Calculated properties

PtCo4Fe5 in P4/mmm; MACE-MPA-0 (machine-learned potential) (remark: without LO-TO splitting); top optical phonon 258 cm⁻¹